DFT results

crystal & case & theory & remark & max. Ti-Cl bond length (adsorbate) [Å] \\
\hline
TiCl$_{4}$ adsorbed on the Si-terminated (111) face of C54-type TiSi$_{2}$ after preadsorption of 17.6 H atoms per nm² & 1.36 nm² cell & rev-vdW-DF2 & the surface itself rearranges; the layer has a lower arrangement that the search missed; the search may have missed a lower arrangement of the layer; may include a further rebuilding of the surface & 2.21 \\